Calculated properties

Task: estimate the HSE06+D3(BJ) result for Bi1 I1 Zn1 in Cmcm.
Answer: CBM effective mass 0.10 m0

Task: estimate the r²SCAN result for Br2 Cl2 K1 Na2 Tl1 in P2/m.
Answer: CBM effective mass 0.76 m0

Task: estimate the GGA-PBEsol result for ordered K1.75Na0.25Se in P-43m.
Answer: CBM effective mass 0.31 m0

Q: What does GGA-PBEsol give for Br6 Ca1 Pt1 in R-3?
A: The CBM effective mass is 1.80 m0.

Q: What does GLLB-SC give for CaMgSe2 in R3m?
A: The CBM effective mass is 0.73 m0.

Q: What does MS1 give for I1 O6 Sc1 Sn1 in P312?
A: The CBM effective mass is 0.84 m0.

Task: estimate the GGA-PBEsol result for O5 Pb1 Sr4 in I4.
Answer: CBM effective mass 0.72 m0

Task: estimate the r²SCAN result for ordered K0.25Rb0.75ClF in Amm2.
Answer: CBM effective mass 1.78 m0